compound  space group  system  method  remark  Te 3d binding energy minus that of tellurium substituting for silicon in charge state +2 [eV]
diamond cubic Si  Fd-3m  Te on Si's site next to interstitial H, charge +1, atom: Te with 4 Si at 2.59 to 3.08 Å, part of the defect  PBEsol ΔSCF on r2SCAN geometries  such values missed their lab check, which had only other elements; one k-point can split like atoms by about 0.3 eV  -0.76